Calculated properties

ωB97M-V//r2SCAN+rVV10 predicts that the reaction FC6H4NH2* → FC6H4NH2 at a full inhibitor layer of FC6H4NH2 (bound by FC6H4NH2 + OH* → C6H5NF* + H2O; 3.3 per nm²) on amorphous HfO2 with 6.7 OH per 100 Å² of surface (lateral cell area: 1.19 nm²) (remark: r2SCAN+rVV10 missed its lab check on layers' densities and losses; one patch of a glass that a learned potential made) has a ΔEr (products adsorbed on the surface) of -0.03 eV, a ΔE_rxn to the separated products of 1.37 eV and a ΔE_des (gaseous product) of 1.41 eV.